{"compound": "C7H8BNO2", "space_group": "P212121", "system": "(011) surface, ending in H (out of CH2) over 2 H (out of CH3O), CH, CH, CHO (out of CH3O), 2 H, HO, C, C, CH (out of CH2) and CHB, from the bulk band edges", "method": "r²SCAN+rVV10", "electron affinity χ [eV]": 2.31}
{"compound": "(100)-oriented BaAl2Te4 surface", "space_group": "No. 125", "system": "outermost layer 2 Te, subsurface BaAl2, from the bulk band edges", "method": "r²SCAN+rVV10", "electron affinity χ [eV]": 3.79}
{"compound": "(110)-oriented Gd11Y5O24 surface", "space_group": "No. 5", "system": "outermost layer GdO3, subsurface 2 Gd and YO3, from the bulk band edges", "method": "HSE", "electron affinity χ [eV]": 0.28}
{"compound": "ZnAl4O7", "space_group": "C2/c", "system": "(100) surface, ending in half a plane of ZnO over AlO2, from the bulk band edges", "method": "HSE", "electron affinity χ [eV]": 2.53}